## Ga1 N1, Ca_Ga-S_N, charge +1, spin 1/2, about Cs symmetry, nucleus: Ga with 4 N at 1.92 to 1.95 Å, 1.95 Å from the atom with the most spin, mean of 2 alike
PBEsol on HSE06 geometries results
quadrupole coupling eQVzz/h of ⁶⁹Ga: 13.0 MHz
net spin on the atom (in its Voronoi cell): -0.002 electrons